## intermetallic TiFe₂Al (P4/mmm)
WC results
net moment: 0.1 μB/atom
experiment: TiFe2Al (phase not stated): saturation moment per atom = 0.0275 μB (4.2 K)